Calculated properties

| Crystal | Symmetry | System | expt. | Functional | Remark | Result |
|---|---|---|---|---|---|---|
| TaAl | #123 | (110) slab, 9.9 Å film | - | DFT (PBE) | - | work function 4.11 eV |
| CdGeI6 | #149 | 2D sheet, 1 layer | - | PBE+D3(BJ) | - | formation energy -0.53 eV/atom |
| AuInO2 | #166 | neutral gold on the indium site (Au_In), 28-atom cell | - | r²SCAN+rVV10 | - | D(E) averaged from about 0.4 eV below to about 0.4 eV above EF 0.280 states/eV per atom |
| Ge2N2O | #36 | (010) slab, 11.7 Å film | - | MS2 | - | E_vac − E_VBM 6.78 eV |
| Bh CoPt | P-6m2 | - | - | MEAM (force field) | without LO-TO splitting | ω_max(Γ) 213 cm^-1 |
| B1 sodium fluoride | - | (001) slab, 11.6 Å film | - | DFT (PBEsol) | - | average distance from each atom to its closest neighbor 2.311 Å; distance between the top and bottom atomic planes of the slab 9.280 Å; shortest interatomic distance 2.303 Å |
| ordered PdGe0.5Si0.5 | #11 | (001) slab, 18.9 Å film | - | DFT-LDA | - | D(E) averaged from about 0.2 eV below to about 0.2 eV above EF 0.367 states/eV per atom |
| TaVNb2S8 | - | sheet | - | WC | - | D(E) averaged from about 0.4 eV below to about 0.4 eV above EF 0.534 states/eV per atom; electron spin polarization in an energy window around EF 18.36 %; maximum local spin moment 1.130 μB |
| β-lutetium disilicate | - | - | - | DFT (PBEsol) | - | formation energy -3.22 eV/atom |
| YOI | - | N substituting for O in a sheet, 1 in 8 | - | DFT (PBE) | doubtful: it includes the strain energy of another functional's geometry | energy of substitution 5.37 eV |
| rock-salt CaSe | Fm-3m | - | - | DFT-LDA | - | effective mass of electrons 0.35 mₑ |
| KSrCO3F | #187 | (11-20) slab, 13.1 Å film | - | r²SCAN+D3(BJ)-ATM | - | E_vac − E_VBM 5.76 eV |
| wurtzite beryllium monoxide | - | (10-10) slab, 7.0 Å film | - | DFT-LDA | doubtful: it includes the strain energy of another functional's geometry | specific surface energy 2.08 J/m² |
| ZrTi2 | P6/mmm | Y substituting for Zr, 8.33% Y | - | DFT (PBE) | - | D(E) averaged from about 0.4 eV below to about 0.4 eV above EF 1.114 states/eV per atom |
| α-quartz silicon(IV) oxide | #154 | (0001) slab, 5.4 Å film | SiO2 (quartz, P3121): mean surface energy 0.78 J/m² (powder) | DFT (r2SCAN) | doubtful: it includes the strain energy of another functional's geometry | specific surface energy 2.49 J/m² |
| GaAl2As3 | #156 | neutral gallium on the aluminum site (Ga_Al) (site 3 of 4), 36-atom cell | - | DFT (PBE) | - | average nearest-neighbor outward relaxation at the defect site 0.009 Å; largest atomic shift in the host crystal 0.013 Å |
| KNa4Ba | P-6m2 | - | - | MACE-MPA-0 (machine-learned potential) | - | elastic stiffness c44 3.16 GPa; ν (Hill average) 0.295 |
| Ta2AsP | Imm2 | (010) surface, 6.8 Å film | - | DFT (PBE) | doubtful: it includes the strain energy of another functional's geometry | specific surface energy 2.42 J/m² |
| A-type lutetium sesquioxide | #164 | (0001) slab, 5.8 Å film | - | MACE-MPA-0 (machine-learned potential) | - | specific surface energy 0.76 J/m² |
| ordered Hf0.5Ti0.5N | #123 | (110) slab, 8.8 Å film | - | RPBE | - | D(E) averaged from about 0.2 eV below to about 0.2 eV above EF 0.508 states/eV per atom |
| lithium aluminide | - | (110)-oriented film, about 11 Å thick | - | DFT (r2SCAN) | - | D(E) averaged from about 0.2 eV below to about 0.2 eV above EF 0.228 states/eV per atom |
| BaCdPF | P4/nmm | (100) surface, 13.1 Å film | - | DFT (PBE) | - | conduction band minimum below the vacuum level 2.51 eV |
| NbMoS3Se | #156 | phosphorus dopant on a sulfur site (P_S) (site 1 of 3), 1 in 12 | - | optB88-vdW | doubtful: the cells may differ in a second way, such as a distortion that only some of them made, so their differences needn't come from the stated change | D(E) averaged from about 0.4 eV below to about 0.4 eV above EF 0.435 states/eV per atom |
| ordered MoAs0.5P0.5 | #31 | - | - | SevenNet-0 (machine-learned potential) | - | formation energy -0.53 eV/atom |